r2SCAN meta-GGA run on Ta2GaC MAX phase [P6_3/mmc, No. 194], point defect Bi_Ta, substitution level 1/16 finished: energy of substitution = 5.5 eV